Calculated properties

BN (F-43m), interstitial Fe, in the lowest form on its migration path / DFT (PBEsol) (remark: a rival form or path lies close; not checked against measurements) / lowest principal value of the elastic dipole (positive if it expands the crystal) (charge 0) 24.1 eV / middle principal value of the elastic dipole (positive if it expands the crystal) (charge 0) 45.7 eV / highest principal value of the elastic dipole (positive if it expands the crystal) (charge 0) 45.7 eV
the reaction Ir(EtCp)(chd)* → Ir(cyclo[C(CHCH3)CHCHCHCH])(chd)* + H* on Ir(211) precovered with 5.5 H per nm², 1.82 nm² cell, chd: 1,3-cyclohexadiene / harmonic transition-state theory on RPBE//rev-vdW-DF2 (remark: may be too fast, as any rise to the separated fragments isn't counted) / log10 of the reaction probability per collision from the gas (300 °C, if the layer doesn't block it) -11.5
a shorted capacitor of polar (Pca21) Hf0.5Zr0.5O2 (001) between Ti-ended TiN(111) electrodes, 8 cation planes thick, ordered alloy, rock-salt TiN strained to fit the film, abrupt single-domain model, polarization counted from cubic fluorite, with W in place of the metal of the electrode's first plane at its top interface, polarized toward the top interface, planes counted from the interface that the polarization points away from / r2SCAN+rVV10 (remark: not checked against measurements) / mean cation Bader charge in cation plane 7 2.67 e / mean cation Bader charge in cation plane 8 2.31 e
interstitial hydrogen in amorphous tin zinc oxide (Sn:Zn = 1:1), 155-atom supercell, sample 6 / DD-PBE0 (remark: a learned potential made the glass; the activation energy is too high, to judge by measurements on In-Ga-Zn oxides) / long-range migration barrier from the deepest site (charge +1) 1.24 eV